Simulation summary

| Compound | Symmetry | Method | Result |
|---|---|---|---|
| Rh₂PdGa₂ | P4/mbm | r2SCAN | atomic volume 14.3 Å³/atom |
| ZrZn₈ | I4/mmm | r2SCAN | ΔH_f -0.11 eV atom⁻¹ |
| MoCr₄Pt | F-43m | r2SCAN | ħω_p 3.59 eV; RMS Fermi velocity 2.43 ×10⁵ m/s; ρ_0λ product 10.4 ×10⁻¹⁶ Ω m² |
| YBi₂SbO₈ | Cmmm | r2SCAN | atomic volume 14.3 Å³/atom |
| YFeAl | Amm2 | r2SCAN | atomic volume 18.6 Å³/atom |
| LaMnFeO₅ | Pbam | r2SCAN+U | Mn atomic magnetic moment μ(Mn) -2.55 μ_B; Fe atomic magnetic moment μ(Fe) 3.88 μ_B |
| VBrCl | P3m1 | r2SCAN+U+rVV10 | electron DOS effective mass 10 m_e; N_C (300 K) 8.3e+20 cm^-3; energy separation to the next conduction band of the same spin 0.00 eV; m_h* 11 m_e; hole density-of-states effective mass 16 m_e; N_V (300 K) 1.6e+21 cm^-3 |
| Ag₂CuGaS₄ | I-4 | r2SCAN | Ga 4p electron count per atom (filled states) 1.7; S 3p electron count per atom (filled states) 4.7; E_F-referenced center of mass of the occupied S 3p partial DOS -3.13 eV |
| Ca₆Mg₂In | P-3m1 | r2SCAN | density of states at the Fermi level 0.94 per eV per atom |
| AgGaP₂Se₆ | P-31c | r2SCAN+rVV10 | V_zz(P) -0.21 ×10²¹ V/m²; asymmetry parameter η of the P EFG tensor 0.00; V_zz(Se) 42.6 ×10²¹ V/m²; asymmetry parameter η of the Se EFG tensor 0.42 |
| KSrMoF6 | P-31c | r2SCAN+U | V_zz(F) 7.00 ×10²¹ V/m²; asymmetry parameter η of the F EFG tensor 0.20 |
| CuAg₄ | P4/nmm | r2SCAN | unscreened free-carrier plasma energy ħω_p 8.79 eV; minimum unscreened plasma energy over polarizations 8.45 eV; localized surface plasmon resonance quality factor −ε_1/ε_2 at 633 nm 7.2; solar absorptivity of the opaque material 11 %; luminous transmittance of a 10 nm thick film 56 %; width of the hyperbolic region 0.00 eV |